DFT results

Compound  Symmetry  Method  Absorptive part of the interband relative permittivity at 3 eV  Absorptive part of the interband relative permittivity at 5 eV
rhombohedral Sc₃In₃ZrSe₈  R-3m  r2SCAN+rVV10  13  9.7